{"compound": "thallium gallium aluminum arsenide (TlGa₂AlAs₄)", "space_group": "I4̄2m", "method": "GFN1-xTB (tight binding)", "lowest zone-centre optic mode frequency (negative when imaginary) [cm-1]": 44.09}
{"compound": "KHO", "space_group": "P21", "method": "DFT (r2SCAN)", "average electronic part of the relative permittivity": 2.366, "n_∞ (orientational average)": 1.538, "experiment": "KHO (P21/m): refractive index = 1.486 (at 589 nm, least principal value)"}